crystal & space group & case & method & remark & energy of substitution [eV] \\
\hline
TaPd & P4/nmm & Mo substituting for Pd, 1 in 16 & r2SCAN meta-GGA & - & 1.54 \\
WC-type NbN & - & Cd$_{\mathrm{Nb}}$, 1 in 18 & DFT-LDA & doubtful: it includes the strain energy of another functional's geometry & 5.23 \\
CdZn$_2$Se$_3$ & No. 119 & Ag$_{\mathrm{Cd}}$, 1 in 5 & DFT-LDA & doubtful: it includes the strain energy of another functional's geometry & 1.66 \\
FeSi-type CoSi & - & Fe$_{\mathrm{Si}}$, 1 in 16 & r2SCAN+rVV10 & - & 1.56 \\
Ba$_2$IrO$_4$ & No. 139 & In$_{\mathrm{Ir}}$, 1 in 5 & HSE06 hybrid DFT & - & -2.62 \\
KNbO$_3$ & No. 99 & F$_{\mathrm{O}}$ (next to 2 Nb), 1 in 24 & r2SCAN meta-GGA & doubtful & -0.95 \\
SrCu2O3 & Cmmm & Au substituting for Cu, 1 in 12 & MS-PBEl & doubtful: it includes the strain energy of another functional's geometry & 1.49 \\
In$_2$Ge$_2$O$_7$ & No. 227 & Te$_{\mathrm{Ge}}$, 1 in 8 & BEEF-vdW & doubtful: it includes the strain energy of another functional's geometry & 2.93 \\
ZrSnSe$_4$ & No. 36 & Br$_{\mathrm{Se}}$ (site 4 of 4), 1 in 24 & HSE06+D3(BJ) & doubtful: it includes the strain energy of another functional's geometry & -0.31 \\
stannite Cu$_2$CdGeTe$_4$ & - & Ti$_{\mathrm{Cu}}$, 1 in 8 & DFT (PBEsol) & doubtful & 0.22 \\
AgAuGa$_2$Se$_4$ & No. 82 & Sn$_{\mathrm{Ga}}$ (site 1 of 2), 1 in 10 & HSE06 hybrid DFT & - & 1.73 \\
Ti5Rh3 & P4/mmm & Ta substituting for Ti (site 1 of 3), 1 in 20 & r2SCAN+SOC & doubtful: it includes the strain energy of another functional's geometry & 1.08 \\